Simulation summary

Calculations on ScW3Re2B4 (space group Pmmm) with r²SCAN yield a G-modulus of 188 GPa and a modulus of elasticity of 471 GPa.
With r2SCAN+rVV10, we obtain for Fr2SnAs2 (space group Ibam) a volume per atom of 40.7 Å³/atom.
Calculations on MgTiCu2 (space group Fm-3m) with r²SCAN yield a formation energy per atom of -0.08 eV per atom.
With HSE06, we obtain for hafnium nitride chloride (HfNCl) (space group R-3m) a theoretical energy band gap of 3.22 eV. Measurements on it find a band gap of 3.5 eV (β, indirect, approximate).
Calculations on LiMnO2 (space group P21/c) with r²SCAN yield a theoretical energy band gap of 1.32 eV.
With GW (G₀W₀@r2SCAN), we obtain for RbAuCl3 (space group C2/m) (start: r²SCAN) a theoretical energy band gap of 1.21 eV.
Calculations on PbMgTi2O6 (space group R-3) with r2SCAN+rVV10 yield a formation energy per atom of -2.91 eV per atom.
With r2SCAN+rVV10, we obtain for TlLuHgSe3 (space group Cmcm) a volume per atom of 26.9 Å³/atom.
Calculations on Ta5MoB4 (space group Pmmm) with PBE yield a formation energy per atom of -0.67 eV per atom.
With r²SCAN, we obtain for C40 chromium disilicide a formation energy per atom of -0.25 eV per atom. When it is measured, the formation enthalpy is -0.334 eV/atom (298 K).
Calculations on Li2PdF5 (space group P-1) with r²SCAN yield a ρ_calc of 3.89 g/cm3, a decomposition energy (negative if stable) of 31 meV atom⁻¹ and an atomization energy per atom of 3.77 eV per atom.
With PBE, we obtain for CsSnCl3 (space group R-3c) a ρ_calc of 2.73 g/cm3, a decomposition energy (negative if stable) of 20 meV atom⁻¹ and an atomization energy per atom of 3.11 eV per atom. Measurements on CsSnCl3 (monoclinic, P21/c) find a density of 3.46 g/cm³ (single crystal, X-ray density).